transition-state theory on HSE06-D3(BJ)//r2SCAN+rVV10 with a CCSD(T) cluster correction predicts that the reaction O-SiCl3* + OH → O-SiCl2(OH)* + Cl (ligand's substitution by a radical; following O-H* + SiCl4 → O-SiCl3* + HCl; the grafted Si is bonded to one O of the surface) on α-cristobalite SiO₂(101) at a hydroxyl coverage of 4.9 nm⁻² (one OH per silanol Si) (1.63 nm² cell) (remark: not checked against measurements; a barrierless path may exist; a lower path may exist) has a common logarithm of the reaction rate in s⁻¹ per open site under 1 Torr of reactant gas at 100 °C of -0.2, a common logarithm of the reaction rate in s⁻¹ per open site under 1 Torr of reactant gas at 200 °C of 0.5, a common logarithm of the reaction rate in s⁻¹ per open site under 1 Torr of reactant gas at 300 °C of 0.9 and a common logarithm of the reaction rate in s⁻¹ per open site under 1 Torr of reactant gas at 400 °C of 1.2.

transition-state theory on rev-vdW-DF2//r2SCAN+rVV10 gives the etch step CH3F(g) → CH3 (on 3 Ta) + F (on 3 Ta) (CH3F breaking its C-F bond) on clean θ-phase TaN(0001) surface with tantalum termination (0.89 nm² cell) (remark: not checked against measurements; a structure isn't fully relaxed; its electronic state is in doubt; the surface is metastable, as it has a lower form) a log10 of the gas-surface reaction rate per open site in s⁻¹ at 1 Torr and 25 °C, gas phase as the initial state of 0.7, a log10 of the gas-surface reaction rate per open site in s⁻¹ at 1 Torr and 250 °C, gas phase as the initial state of 1.9, a log10 of the gas-surface reaction rate per open site in s⁻¹ at 1 Torr and 600 °C, gas phase as the initial state of 2.8, a log10 of the rate constant (s⁻¹) from the adsorbed state at 25 °C of 5.3, a log10 of the rate constant (s⁻¹) from the adsorbed state at 250 °C of 8.8 and a log10 of the rate constant (s⁻¹) from the adsorbed state at 600 °C of 10.8.

transition-state theory on r2SCAN+rVV10 predicts that the etch step (*C)3Si(OH) + H2O(g) → (*C)2Si(OH)2 + *CH (H2O breaking the Si-C back bond) on 4H-SiC(0001), with one H on each top Si atom (0.98 nm² cell) (remark: this method missed its lab check on barriers; on the hexagonally stacked one of this polytype's two terraces) has a log10 of the elementary-step rate per free surface site in s⁻¹ from the gas at p = 1 Torr and T = 25 °C of -43.5, a log10 of the elementary-step rate per free surface site in s⁻¹ from the gas at p = 1 Torr and T = 250 °C of -24.2, a log10 of the elementary-step rate per free surface site in s⁻¹ from the gas at p = 1 Torr and T = 600 °C of -13.9, a log10 of the rate constant in s⁻¹ for reaction from the adsorbed state at 25 °C of -40.2, a log10 of the rate constant in s⁻¹ for reaction from the adsorbed state at 250 °C of -18.6 and a log10 of the rate constant in s⁻¹ for reaction from the adsorbed state at 600 °C of -7.1.

transition-state theory on RPBE//r2SCAN+rVV10 predicts that the ligand transfer F* + B(OCH3)3 → OCH3* + BF(OCH3)2, which hands OCH3 to a top Hf atom (originally bonded to 5 F and 3 O) on fluorinated monoclinic HfO2(-111), with 18.3 F per nm² (1.31 nm² cell) (remark: r2SCAN+rVV10 missed its lab check on barriers; a higher saddle may lie on the way; the barrier may be largely the molecule's release from another site; the starting site has a lower form; the surface is metastable, as it has a lower form) has a log10 of the gas-surface reaction rate per open site in s⁻¹ at 1 Torr and 150 °C, gas phase as the initial state of -18.6, a log10 of the gas-surface reaction rate per open site in s⁻¹ at 1 Torr and 250 °C, gas phase as the initial state of -15.2 and a log10 of the gas-surface reaction rate per open site in s⁻¹ at 1 Torr and 350 °C, gas phase as the initial state of -12.8.

transition-state theory on HSE06-D3(BJ)//r2SCAN+rVV10 predicts that the etch step (*Ge)(*Si)GeF2 + HF(g) → (*Si)GeF3 + *GeH (HF breaking the Ge-Ge back bond; once the site has reacted with 1 HF) on (100) surface of Si₀.₅Ge₀.₅ in the 2×1 reconstruction with one H at each end of every dimer (at the Ge that starts bonded to F at 1.75, F at 1.77, Si at 2.39 and Ge at 2.43 Å, whose 2.43 Å bond breaks, 1.22 nm² cell) (remark: r2SCAN+rVV10 missed its lab check on barriers; one random arrangement of the alloy) has a log10 of the elementary-step rate per free surface site in s⁻¹ from the gas at p = 1 Torr and T = 25 °C of -24.6, a log10 of the elementary-step rate per free surface site in s⁻¹ from the gas at p = 1 Torr and T = 250 °C of -12.8, a log10 of the elementary-step rate per free surface site in s⁻¹ from the gas at p = 1 Torr and T = 600 °C of -6.4, a log10 of the rate constant in s⁻¹ for reaction from the adsorbed state at 25 °C of -20.9, a log10 of the rate constant in s⁻¹ for reaction from the adsorbed state at 250 °C of -6.6 and a log10 of the rate constant in s⁻¹ for reaction from the adsorbed state at 600 °C of 1.0.

transition-state theory on HSE06-D3(BJ)//r2SCAN+rVV10 predicts that the reaction O-H* + InMe3 → O-InMe2* + CH4 (first ligand exchange) on hydroxylated rutile-SnO₂(110) carrying 4.7 terminal OH nm⁻² and 4.7 bridging OH nm⁻² (1.29 nm² cell) (remark: r2SCAN+rVV10 missed its lab check on barriers; other bonds change too; sensitive to the slab's thickness) has a common logarithm of the barrier-crossing frequency per free site, in s⁻¹, from the gas at 1 Torr and 400 °C of 4.1, a log10 of the rate constant in s⁻¹ from the adsorbed state at 100 °C of 8.8, a log10 of the rate constant in s⁻¹ from the adsorbed state at 200 °C of 9.3, a log10 of the rate constant in s⁻¹ from the adsorbed state at 300 °C of 9.6 and a log10 of the rate constant in s⁻¹ from the adsorbed state at 400 °C of 9.8.

transition-state theory on r2SCAN+rVV10 predicts that the reaction O-SnMe(NMe2)2* + H2O → O-SnMe(NMe2)(OH)* + HNMe2 (co-reactant's ligand exchange; following O-H* + SnMe(NMe2)3 → O-SnMe(NMe2)2* + HNMe2; the grafted Sn is bonded to one O and one OH of the surface) on hydroxylated β-Ga₂O₃(010) with 5.8 terminal and 5.8 bridging OH/nm² (1.37 nm² cell) (remark: this method missed its lab check on barriers; a higher saddle may lie on the way; the barrier may be largely the molecule's release from another site) has a common logarithm of the barrier-crossing frequency per free site, in s⁻¹, from the gas at 1 Torr and 100 °C of 1.7, a common logarithm of the barrier-crossing frequency per free site, in s⁻¹, from the gas at 1 Torr and 200 °C of 1.7, a common logarithm of the barrier-crossing frequency per free site, in s⁻¹, from the gas at 1 Torr and 300 °C of 1.6, a common logarithm of the barrier-crossing frequency per free site, in s⁻¹, from the gas at 1 Torr and 400 °C of 1.6, a log10 of the rate constant in s⁻¹ from the adsorbed state at 100 °C of 2.2 and a log10 of the rate constant in s⁻¹ from the adsorbed state at 200 °C of 4.3.

transition-state theory on HSE06-D3(BJ)//r2SCAN+rVV10 predicts that the reaction O-H* + AlCl3 → O-AlCl2* + HCl (first ligand exchange) on chlorinated α-Al₂O₃(0001) carrying 5.1 terminal Cl and 5.1 μ-OH groups per nm² (1.37 nm² cell) (remark: r2SCAN+rVV10 missed its lab check on barriers; a higher saddle may lie on the way) has a common logarithm of the reaction rate in s⁻¹ per open site under 1 Torr of reactant gas at 100 °C of -11.6, a common logarithm of the reaction rate in s⁻¹ per open site under 1 Torr of reactant gas at 200 °C of -9.3, a common logarithm of the reaction rate in s⁻¹ per open site under 1 Torr of reactant gas at 300 °C of -7.7, a common logarithm of the reaction rate in s⁻¹ per open site under 1 Torr of reactant gas at 400 °C of -6.6, a log10 of the rate constant (s⁻¹) for reaction from the adsorbed state at 100 °C of -10.4 and a log10 of the rate constant (s⁻¹) for reaction from the adsorbed state at 200 °C of -5.8.

transition-state theory on RPBE//r2SCAN+rVV10 gives the reaction OH* + MeOH → OMe* + H2O (surface group's replacement) on OH-terminated amorphous InGaZnO₄ (6.9 OH nm⁻²) (1.16 nm² cell) (remark: not checked against measurements; one patch of a glass that a learned potential made; the barrier may be largely the molecule's release from another site) a common logarithm of the reaction rate in s⁻¹ per open site under 1 Torr of reactant gas at 100 °C of -9.2, a common logarithm of the reaction rate in s⁻¹ per open site under 1 Torr of reactant gas at 200 °C of -7.3, a common logarithm of the reaction rate in s⁻¹ per open site under 1 Torr of reactant gas at 300 °C of -6.0, a common logarithm of the reaction rate in s⁻¹ per open site under 1 Torr of reactant gas at 400 °C of -5.1, a log10 of the rate constant (s⁻¹) for reaction from the adsorbed state at 100 °C of 0.7 and a log10 of the rate constant (s⁻¹) for reaction from the adsorbed state at 200 °C of 2.9.

transition-state theory on HSE06-D3(BJ)//r2SCAN+rVV10 with a ωB97M-V cluster correction predicts that the etch step (*Ge)(*GeH)2Ge• + NF3(g) → (*Ge)(*GeH)2GeF + NF2(g) (the dangling bond taking F from NF3) on H/Ge(110) at a coverage of one H on every top-layer Ge atom (1.36 nm² cell) (remark: r2SCAN+rVV10 missed its lab check on barriers; semilocal DFT tends to lower or remove radicals' barriers) has a log10 of the elementary-step rate per free surface site in s⁻¹ from the gas at p = 1 Torr and T = 25 °C of -1.8, a log10 of the elementary-step rate per free surface site in s⁻¹ from the gas at p = 1 Torr and T = 250 °C of 0.3, a log10 of the elementary-step rate per free surface site in s⁻¹ from the gas at p = 1 Torr and T = 600 °C of 1.6 and a log10 of the rate constant in s⁻¹ for reaction from the adsorbed state at 25 °C of 7.0.

transition-state theory on r2SCAN+rVV10 predicts that the etch step (*N)2(*NH)Si(NH2) + HCl(g) → (*N)2(*NH)SiCl + NH3(g) (HCl replacing NH2) on β-phase Si₃N₄(0001) with mixed surface termination, 6.0 NH₂ plus 6.0 NH per nm² (1.50 nm² cell) (remark: this method missed its lab check on barriers; a higher saddle may lie on the way; the saddle covers only a later part of the step) has a log10 of the gas-surface reaction rate per open site in s⁻¹ at 1 Torr and 250 °C, gas phase as the initial state of -6.6, a log10 of the gas-surface reaction rate per open site in s⁻¹ at 1 Torr and 600 °C, gas phase as the initial state of -2.9, a log10 of the rate constant (s⁻¹) from the adsorbed state at 25 °C of -18.7, a log10 of the rate constant (s⁻¹) from the adsorbed state at 250 °C of -5.1 and a log10 of the rate constant (s⁻¹) from the adsorbed state at 600 °C of 2.3.

transition-state theory on r2SCAN+rVV10 predicts that the reaction N-H* + SiCl4 → N-SiCl3* + HCl (first ligand exchange) on AlN(10-10) with NH₂ on every surface Al and H on every surface N, one per atom (0.93 nm² cell) (remark: this method missed its lab check on barriers; the products lie above the transition state; the saddle may be that of another motion) has a common logarithm of the barrier-crossing frequency per free site, in s⁻¹, from the gas at 1 Torr and 200 °C of 3.8, a common logarithm of the barrier-crossing frequency per free site, in s⁻¹, from the gas at 1 Torr and 300 °C of 3.0, a common logarithm of the barrier-crossing frequency per free site, in s⁻¹, from the gas at 1 Torr and 400 °C of 2.6, a log10 of the rate constant in s⁻¹ from the adsorbed state at 100 °C of 5.7, a log10 of the rate constant in s⁻¹ from the adsorbed state at 200 °C of 7.2 and a log10 of the rate constant in s⁻¹ from the adsorbed state at 300 °C of 8.1.

transition-state theory on rev-vdW-DF2//r2SCAN+rVV10 predicts that the etch step Cl2(g) → Cl (held as an anion, near the surface but with no covalent bond to it) + Cl (on the site's neighbour Si and the site's own Si), with the surface's Si-Si (the named bond) parted (the first reaction of Cl2 near the Si-Si back bond of (*Ge)(*Si)SiCl2; once the site has reacted with 1 Cl2; Ge in place of one of the site's Si neighbours) on Cl-Si(100) surface (2×1, 1 Cl on each dimer atom) (1.18 nm² cell) (remark: r2SCAN+rVV10 missed its lab check on barriers; another bond may react more easily; includes the strain of a crowded layer) has a log10 of the elementary-step rate per free surface site in s⁻¹ from the gas at p = 1 Torr and T = 25 °C of -6.7, a log10 of the elementary-step rate per free surface site in s⁻¹ from the gas at p = 1 Torr and T = 250 °C of -2.7, a log10 of the elementary-step rate per free surface site in s⁻¹ from the gas at p = 1 Torr and T = 600 °C of -0.4, a log10 of the rate constant in s⁻¹ for reaction from the adsorbed state at 25 °C of -0.2 and a log10 of the rate constant in s⁻¹ for reaction from the adsorbed state at 250 °C of 5.0.

transition-state theory on RPBE//r2SCAN+rVV10 gives the etch step (*NH)2(*O)SiF + HF(g) → (*NH)(*O)SiF2 + *NH2 (HF breaking the Si-N back bond, with a neighbouring group of the surface as the proton's relay) on amorphous Si2N2O with 1.7 NH2, 3.4 OH and 3.4 NH per nm² (at a site where one Si atom starts bonded to F at 1.59, O at 1.64, N at 1.69, N at 1.71 Å, 1.18 nm² cell) (remark: r2SCAN+rVV10 missed its lab check on barriers; its edge-sharing tetrahedra may be unusually reactive; one patch of a glass that a learned potential made; one site of one small amorphous model; the surface is metastable, as it has a lower form) a log10 of the gas-surface reaction rate per open site in s⁻¹ at 1 Torr and 250 °C, gas phase as the initial state of -8.2, a log10 of the gas-surface reaction rate per open site in s⁻¹ at 1 Torr and 600 °C, gas phase as the initial state of -4.1, a log10 of the rate constant (s⁻¹) from the adsorbed state at 25 °C of -14.5, a log10 of the rate constant (s⁻¹) from the adsorbed state at 250 °C of -2.9 and a log10 of the rate constant (s⁻¹) from the adsorbed state at 600 °C of 3.2.

transition-state theory on ωB97M-V//r2SCAN+rVV10 predicts that the reaction O-H* + Si2Cl6 → O-Si(SiCl3)Cl2* + HCl (first ligand exchange; SiCl3 = trichlorosilyl) on wurtzite-phase ZnO(10-10) carrying 3.0 terminal OH/nm², 3.0 bridging OH/nm² and 3.0 H₂O/nm² (1.34 nm² cell) (remark: r2SCAN+rVV10 missed its lab check on barriers; a barrierless path may exist; a lower path may exist) has a common logarithm of the barrier-crossing frequency per free site, in s⁻¹, from the gas at 1 Torr and 200 °C of 3.5, a common logarithm of the barrier-crossing frequency per free site, in s⁻¹, from the gas at 1 Torr and 300 °C of 2.9 and a common logarithm of the barrier-crossing frequency per free site, in s⁻¹, from the gas at 1 Torr and 400 °C of 2.6.

transition-state theory on r2SCAN+rVV10 gives the reaction SiCl4(g) → SiCl3* + Cl* (dissociative adsorption; SiCl3 goes to the Ge atom and Cl to the Sn atom) at neighbouring atoms of two dimers in one row (bare Ge and bare Sn) on otherwise H-covered Ge(001) with a (2×1) reconstruction (2.56 nm² cell) (remark: this method missed its lab check on barriers; a lower path may exist) a common logarithm of the barrier-crossing frequency per free site, in s⁻¹, from the gas at 1 Torr and 300 °C of 0.2, a common logarithm of the barrier-crossing frequency per free site, in s⁻¹, from the gas at 1 Torr and 400 °C of 0.4, a common logarithm of the barrier-crossing frequency per free site, in s⁻¹, from the gas at 1 Torr and 500 °C of 0.6, a log10 of the rate constant in s⁻¹ from the adsorbed state at 300 °C of 7.6, a log10 of the rate constant in s⁻¹ from the adsorbed state at 400 °C of 8.2 and a log10 of the rate constant in s⁻¹ from the adsorbed state at 500 °C of 8.7.

transition-state theory on rev-vdW-DF2//r2SCAN+rVV10 predicts that the reaction O2 → O* + O* (dissociative adsorption) on bare Pt(111) (1.07 nm² cell) (remark: r2SCAN+rVV10 missed its lab check on barriers; its electronic state is in doubt) has a common logarithm of the barrier-crossing frequency per free site, in s⁻¹, from the gas at 1 Torr and 400 °C of 4.7, a log10 of the rate constant in s⁻¹ from the adsorbed state at 100 °C of 8.7, a log10 of the rate constant in s⁻¹ from the adsorbed state at 200 °C of 9.7, a log10 of the rate constant in s⁻¹ from the adsorbed state at 300 °C of 10.4 and a log10 of the rate constant in s⁻¹ from the adsorbed state at 400 °C of 10.9.

transition-state theory on RPBE//r2SCAN+rVV10 predicts that the ligand transfer F* + SiCl3(CH3) → Cl* + SiFCl2(CH3), which hands Cl to a top Zr atom (originally bonded to 6 F) on (100)-oriented β-ZrF₄ surface (1.54 nm² cell) (remark: r2SCAN+rVV10 missed its lab check on barriers) has a log10 of the gas-surface reaction rate per open site in s⁻¹ at 1 Torr and 150 °C, gas phase as the initial state of -17.6, a log10 of the gas-surface reaction rate per open site in s⁻¹ at 1 Torr and 250 °C, gas phase as the initial state of -14.3 and a log10 of the gas-surface reaction rate per open site in s⁻¹ at 1 Torr and 350 °C, gas phase as the initial state of -12.0.

transition-state theory on HSE06-D3(BJ)//r2SCAN+rVV10 gives the reaction O-InMe2* + N2O → O-InMe(OMe)* + N2 (oxidant's insertion; following O-H* + InMe3 → O-InMe2* + CH4; the grafted In is bonded to one O and one OH of the surface) on hydroxylated C-type (bixbyite) In₂O₃(111) with 3.4 bridging OH per nm² (1.78 nm² cell) (remark: not checked against measurements) a common logarithm of the reaction rate in s⁻¹ per open site under 1 Torr of reactant gas at 100 °C of -24.4, a common logarithm of the reaction rate in s⁻¹ per open site under 1 Torr of reactant gas at 200 °C of -18.5, a common logarithm of the reaction rate in s⁻¹ per open site under 1 Torr of reactant gas at 300 °C of -14.7, a common logarithm of the reaction rate in s⁻¹ per open site under 1 Torr of reactant gas at 400 °C of -12.0, a log10 of the rate constant (s⁻¹) for reaction from the adsorbed state at 100 °C of -18.5 and a log10 of the rate constant (s⁻¹) for reaction from the adsorbed state at 200 °C of -11.8.

transition-state theory on RPBE//r2SCAN+rVV10 predicts that the reaction CCl4(g) → CCl3* + Cl* (dissociative adsorption; CCl3 goes to the As atom and Cl to the Ga atom) at two top atoms that face each other across a trough (bare Ga and bare As) on GaAs(110) surface without adsorbates (1.35 nm² cell) (remark: r2SCAN+rVV10 missed its lab check on barriers; its electronic state is in doubt; the path was followed in a higher electronic state) has a common logarithm of the barrier-crossing frequency per free site, in s⁻¹, from the gas at 1 Torr and 400 °C of -4.4, a common logarithm of the barrier-crossing frequency per free site, in s⁻¹, from the gas at 1 Torr and 550 °C of -3.0 and a common logarithm of the barrier-crossing frequency per free site, in s⁻¹, from the gas at 1 Torr and 700 °C of -2.1.

transition-state theory on RPBE//r2SCAN+rVV10 gives the reaction PH3(g) → PH2* + H* (dissociative adsorption; PH2 goes to the Ga atom and H to the N atom) at two bonded surface atoms (bare Ga and bare N) on clean (11-20)-oriented GaN surface (1.14 nm² cell) (remark: r2SCAN+rVV10 missed its lab check on barriers) a common logarithm of the reaction rate in s⁻¹ per open site under 1 Torr of reactant gas at 700 °C of -1.0, a common logarithm of the reaction rate in s⁻¹ per open site under 1 Torr of reactant gas at 900 °C of -0.2, a common logarithm of the reaction rate in s⁻¹ per open site under 1 Torr of reactant gas at 1100 °C of 0.3 and a log10 of the rate constant (s⁻¹) for reaction from the adsorbed state at 700 °C of 7.9.

transition-state theory on ωB97M-V//r2SCAN+rVV10 gives the ligand transfer O* + POCl3 → O-POCl2* + Cl*, which hands Cl to a top Mo atom (originally bonded to 6 O) on α-MoO₃ (010), clean surface (1.29 nm² cell) (remark: not checked against measurements; the slab may be too thin) a log10 of the gas-surface reaction rate per open site in s⁻¹ at 1 Torr and 150 °C, gas phase as the initial state of -23.3, a log10 of the gas-surface reaction rate per open site in s⁻¹ at 1 Torr and 250 °C, gas phase as the initial state of -18.8, a log10 of the gas-surface reaction rate per open site in s⁻¹ at 1 Torr and 350 °C, gas phase as the initial state of -15.7, a log10 of the rate constant (s⁻¹) from the adsorbed state at 150 °C of -17.5, a log10 of the rate constant (s⁻¹) from the adsorbed state at 250 °C of -11.9 and a log10 of the rate constant (s⁻¹) from the adsorbed state at 350 °C of -8.1.

transition-state theory on HSE06-D3(BJ)//r2SCAN+rVV10 gives the reaction In(CH3)3(g) + H* → In(CH3)2* + CH4(g) (exchange with a surface group; the molecule's C atom bonds to the surface group's H atom, and the rest of the molecule stays on the surface) at a surface N atom on H-terminated InN(000-1) (H on three top atoms in four, 1.30 nm² cell) (remark: not checked against measurements) a common logarithm of the barrier-crossing frequency per free site, in s⁻¹, from the gas at 1 Torr and 550 °C of 3.4, a common logarithm of the barrier-crossing frequency per free site, in s⁻¹, from the gas at 1 Torr and 700 °C of 3.0, a log10 of the rate constant in s⁻¹ from the adsorbed state at 400 °C of 3.1, a log10 of the rate constant in s⁻¹ from the adsorbed state at 550 °C of 5.1 and a log10 of the rate constant in s⁻¹ from the adsorbed state at 700 °C of 6.5.

transition-state theory on r2SCAN+rVV10 predicts that the ligand transfer F* + SiCl4 → Cl* + SiFCl3, which hands Cl to a top Li atom (originally bonded to 5 F) on (100) surface of LiF (1.18 nm² cell) (remark: this method missed its lab check on barriers; a higher saddle may lie on the way; a lower path may exist; the saddle covers only a later part of the step) has a log10 of the gas-surface reaction rate per open site in s⁻¹ at 1 Torr and 150 °C, gas phase as the initial state of -6.6, a log10 of the gas-surface reaction rate per open site in s⁻¹ at 1 Torr and 250 °C, gas phase as the initial state of -5.1, a log10 of the gas-surface reaction rate per open site in s⁻¹ at 1 Torr and 350 °C, gas phase as the initial state of -4.0, a log10 of the rate constant (s⁻¹) from the adsorbed state at 150 °C of 0.1, a log10 of the rate constant (s⁻¹) from the adsorbed state at 250 °C of 2.4 and a log10 of the rate constant (s⁻¹) from the adsorbed state at 350 °C of 3.9.

transition-state theory on rev-vdW-DF2//r2SCAN+rVV10 predicts that the etch step SF4(g) → 2 F (each on 1 In) + SF2 (on 1 As) (SF4 breaking its S-F bond) on bare InAs(110) (1.57 nm² cell) (remark: not checked against measurements; the saddle may be that of another motion) has a log10 of the gas-surface reaction rate per open site in s⁻¹ at 1 Torr and 600 °C, gas phase as the initial state of 4.2, a log10 of the first-order rate constant for the step from the initial state, in s⁻¹, at 25 °C of 11.3, a log10 of the first-order rate constant for the step from the initial state, in s⁻¹, at 250 °C of 11.7 and a log10 of the first-order rate constant for the step from the initial state, in s⁻¹, at 600 °C of 12.0.

transition-state theory on RPBE//r2SCAN+rVV10 predicts that the etch step CF4(g) → CF3 (on 1 O) + F (on 1 W) (CF4 breaking its C-F bond) on unmodified (001) face of monoclinic-phase WO₃ (1.08 nm² cell) (remark: not checked against measurements; a lower path may exist) has a log10 of the gas-surface reaction rate per open site in s⁻¹ at 1 Torr and 25 °C, gas phase as the initial state of -52.4, a log10 of the gas-surface reaction rate per open site in s⁻¹ at 1 Torr and 250 °C, gas phase as the initial state of -29.1 and a log10 of the gas-surface reaction rate per open site in s⁻¹ at 1 Torr and 600 °C, gas phase as the initial state of -16.5.

transition-state theory on RPBE//r2SCAN+rVV10 gives the ligand transfer F* + SOCl2 → Cl* + SOFCl, which hands Cl to a top La atom (originally bonded to 9 F) on (0001) surface of LaF₃ (1.33 nm² cell) (remark: r2SCAN+rVV10 missed its lab check on barriers; a lower path may exist) a log10 of the gas-surface reaction rate per open site in s⁻¹ at 1 Torr and 150 °C, gas phase as the initial state of -20.4, a log10 of the gas-surface reaction rate per open site in s⁻¹ at 1 Torr and 250 °C, gas phase as the initial state of -16.3 and a log10 of the gas-surface reaction rate per open site in s⁻¹ at 1 Torr and 350 °C, gas phase as the initial state of -13.4.

transition-state theory on RPBE//r2SCAN+rVV10 gives the reaction O-Ta(NMe2)4* + H2O → O-Ta(NMe2)3(OH)* + HNMe2 (co-reactant's ligand exchange; following O-H* + Ta(NMe2)5 → O-Ta(NMe2)4* + HNMe2; the grafted Ta is bonded to one O of the surface) on hydroxylated hexagonal La₂O₃(0001) with a surface OH concentration of 10.0 × 10¹⁴ cm⁻² (1.20 nm² cell) (remark: r2SCAN+rVV10 missed its lab check on barriers; a higher saddle may lie on the way; the barrier may be largely the molecule's release from another site) a common logarithm of the barrier-crossing frequency per free site, in s⁻¹, from the gas at 1 Torr and 100 °C of -5.8, a common logarithm of the barrier-crossing frequency per free site, in s⁻¹, from the gas at 1 Torr and 200 °C of -4.1, a common logarithm of the barrier-crossing frequency per free site, in s⁻¹, from the gas at 1 Torr and 300 °C of -3.0, a common logarithm of the barrier-crossing frequency per free site, in s⁻¹, from the gas at 1 Torr and 400 °C of -2.2, a log10 of the rate constant in s⁻¹ from the adsorbed state at 100 °C of 1.7 and a log10 of the rate constant in s⁻¹ from the adsorbed state at 200 °C of 4.1.

transition-state theory on r2SCAN+rVV10 predicts that the reaction Ga(CH3)3(g) + H* → Ga(CH3)2* + CH4(g) (exchange with a surface group; the molecule's C atom bonds to the surface group's H atom, and the rest of the molecule stays on the surface) at a surface P atom on H-capped GaP(001)-2×2 (one H on each dimer, 1.18 nm² cell) (remark: not checked against measurements) has a common logarithm of the barrier-crossing frequency per free site, in s⁻¹, from the gas at 1 Torr and 400 °C of -0.5, a common logarithm of the barrier-crossing frequency per free site, in s⁻¹, from the gas at 1 Torr and 550 °C of -0.4, a common logarithm of the barrier-crossing frequency per free site, in s⁻¹, from the gas at 1 Torr and 700 °C of -0.3, a log10 of the rate constant in s⁻¹ from the adsorbed state at 400 °C of 5.9, a log10 of the rate constant in s⁻¹ from the adsorbed state at 550 °C of 7.1 and a log10 of the rate constant in s⁻¹ from the adsorbed state at 700 °C of 7.9.